Y<sub>4</sub>SbTe<sub>7</sub> (P-4m2, tetragonal); r2SCAN+rVV10; absorption cross section per particle volume (C<sub>abs</sub>/V) for a small sphere immersed in water, 400 to 700 nm 12 μm²/μm³; absorption cross section per particle volume (C<sub>abs</sub>/V) for a small sphere immersed in water, 700 to 1350 nm 10 μm²/μm³
PtIn<sub>3</sub>Ga<sub>3</sub>Ge<sub>2</sub> (P-62m, hexagonal); r²SCAN; absorption cross section per particle volume (C<sub>abs</sub>/V) for a small sphere immersed in water, 400 to 700 nm 7.4 μm²/μm³; absorption cross section per particle volume (C<sub>abs</sub>/V) for a small sphere immersed in water, 700 to 1350 nm 1.9 μm²/μm³
Mg<sub>3</sub>GeN (Pm-3m, cubic); r²SCAN; absorption cross section per particle volume (C<sub>abs</sub>/V) for a small sphere immersed in water, 400 to 700 nm 19 μm²/μm³; absorption cross section per particle volume (C<sub>abs</sub>/V) for a small sphere immersed in water, 700 to 1350 nm 15 μm²/μm³
Mg3PtGa3 (C2/m); r²SCAN; absorption cross section per particle volume (C<sub>abs</sub>/V) for a small sphere immersed in water, 400 to 700 nm 12 μm²/μm³; absorption cross section per particle volume (C<sub>abs</sub>/V) for a small sphere immersed in water, 700 to 1350 nm 3.4 μm²/μm³
La4AsS3 (I4/mmm); r2SCAN+rVV10; absorption cross section per particle volume (C<sub>abs</sub>/V) for a small sphere immersed in water, 400 to 700 nm 17 μm²/μm³; absorption cross section per particle volume (C<sub>abs</sub>/V) for a small sphere immersed in water, 700 to 1350 nm 30 μm²/μm³
Ca<sub>2</sub>PdSi<sub>2</sub> (C2/m, monoclinic); r²SCAN; absorption cross section per particle volume (C<sub>abs</sub>/V) for a small sphere immersed in water, 400 to 700 nm 17 μm²/μm³; absorption cross section per particle volume (C<sub>abs</sub>/V) for a small sphere immersed in water, 700 to 1350 nm 9.8 μm²/μm³
Y<sub>3</sub>Hf<sub>3</sub>CoTe<sub>2</sub> (P-62m, hexagonal); r²SCAN; absorption cross section per particle volume (C<sub>abs</sub>/V) for a small sphere immersed in water, 400 to 700 nm 14 μm²/μm³; absorption cross section per particle volume (C<sub>abs</sub>/V) for a small sphere immersed in water, 700 to 1350 nm 6.3 μm²/μm³
ScWRh<sub>6</sub> (P4/mmm, tetragonal); r²SCAN; absorption cross section per particle volume (C<sub>abs</sub>/V) for a small sphere immersed in water, 400 to 700 nm 8.0 μm²/μm³; absorption cross section per particle volume (C<sub>abs</sub>/V) for a small sphere immersed in water, 700 to 1350 nm 2.8 μm²/μm³
MnPtCu<sub>2</sub> (P4/mmm, tetragonal); r²SCAN; absorption cross section per particle volume (C<sub>abs</sub>/V) for a small sphere immersed in water, 400 to 700 nm 14 μm²/μm³; absorption cross section per particle volume (C<sub>abs</sub>/V) for a small sphere immersed in water, 700 to 1350 nm 4.6 μm²/μm³
Ca<sub>3</sub>Ni<sub>4</sub>P<sub>4</sub> (Immm, orthorhombic); r²SCAN; absorption cross section per particle volume (C<sub>abs</sub>/V) for a small sphere immersed in water, 400 to 700 nm 24 μm²/μm³; absorption cross section per particle volume (C<sub>abs</sub>/V) for a small sphere immersed in water, 700 to 1350 nm 8.7 μm²/μm³
MnFe<sub>7</sub> (Im-3m, cubic); r²SCAN; absorption cross section per particle volume (C<sub>abs</sub>/V) for a small sphere immersed in water, 400 to 700 nm 16 μm²/μm³; absorption cross section per particle volume (C<sub>abs</sub>/V) for a small sphere immersed in water, 700 to 1350 nm 7.5 μm²/μm³
SrPt<sub>4</sub>Tl (F-43m, cubic); r²SCAN; absorption cross section per particle volume (C<sub>abs</sub>/V) for a small sphere immersed in water, 400 to 700 nm 11 μm²/μm³; absorption cross section per particle volume (C<sub>abs</sub>/V) for a small sphere immersed in water, 700 to 1350 nm 5.0 μm²/μm³
Sc<sub>4</sub>RuRh (P4/mmm, tetragonal); r²SCAN; absorption cross section per particle volume (C<sub>abs</sub>/V) for a small sphere immersed in water, 400 to 700 nm 17 μm²/μm³; absorption cross section per particle volume (C<sub>abs</sub>/V) for a small sphere immersed in water, 700 to 1350 nm 6.1 μm²/μm³
CaPdCuAs<sub>2</sub> (I-4m2, tetragonal); r²SCAN; absorption cross section per particle volume (C<sub>abs</sub>/V) for a small sphere immersed in water, 400 to 700 nm 16 μm²/μm³; absorption cross section per particle volume (C<sub>abs</sub>/V) for a small sphere immersed in water, 700 to 1350 nm 8.6 μm²/μm³
Ti3TcZn2 (No. 123); r²SCAN; absorption cross section per particle volume (C<sub>abs</sub>/V) for a small sphere immersed in water, 400 to 700 nm 10 μm²/μm³; absorption cross section per particle volume (C<sub>abs</sub>/V) for a small sphere immersed in water, 700 to 1350 nm 4.4 μm²/μm³
BaCa3Au4 (P4/mmm); r²SCAN; absorption cross section per particle volume (C<sub>abs</sub>/V) for a small sphere immersed in water, 400 to 700 nm 32 μm²/μm³; absorption cross section per particle volume (C<sub>abs</sub>/V) for a small sphere immersed in water, 700 to 1350 nm 8.5 μm²/μm³